rev-vdW-DF2 run on Sb substituting for one Al atom in the outermost atomic layer of Al-terminated NiAl(100) (remark: run without spin, though it may be magnetic; metastable, as the impurity lies lower away from the site) finished: vertical offset of Sb above the highest atoms of the clean substrate = 0.52 Å, off-site relaxation distance of antimony = 0.52 Å, distance between Sb and the closest Ni atom = 2.74 Å, distance between Sb and the closest Al atom = 2.99 Å, Bader net atomic charge Q(Sb) = -0.19 e, maximal displacement magnitude among host atoms = 0.07 Å